{"formula": "LiNiH3", "sg": "Pm-3m", "xc": "GGA-PBEsol", "shear modulus of elasticity [GPa]": 63, "Young's modulus (Y) [GPa]": 156}
{"formula": "ScTiNi2", "sg": "Fm-3m", "xc": "r²SCAN", "magnetization M [μ_B/atom]": 0.00}
{"formula": "KNa2CoV2O8", "sg": "P-3m1", "xc": "r²SCAN+rVV10", "average volume per atom [Å³/atom]": 12.2}
{"formula": "TlPb", "sg": "P6_3/mmc, No. 194", "xc": "r²SCAN", "heat of formation [eV/atom]": 0.00}
{"formula": "AgCdAuGeTe4", "sg": "I-4, No. 82", "case": "temperature: 300, bands: hse06, doping: 20", "xc": "Boltzmann transport in two models of scattering (r²SCAN's bands fitted to HSE06's, with spin-orbit coupling)", "two-signed S(300 K) [μV K⁻¹]": -22}
{"formula": "Nb3V2O6", "sg": "R3, No. 146", "xc": "r²SCAN+U", "computed minimum direct energy gap [eV]": 1.11}
{"formula": "Hf2ZrMoO", "sg": "P4/mmm, No. 123", "xc": "GGA-PBEsol", "magnetization M [μ_B/atom]": 0.00}
{"formula": "Ag2Bi2WO7", "sg": "Cc, No. 9", "case": "(3 1 0) facet", "xc": "r²SCAN+rVV10", "surface energy γ [J/m^2]": 0.75}